{"compound": "rhombohedral yttrium oxyfluoride", "space_group": "R-3m", "system": "Pd(i)", "method": "DFT (r2SCAN)", "remark": "this charge state isn't settled", "Bader charge of the Pd atom (defect charge +2) [e]": 0.73}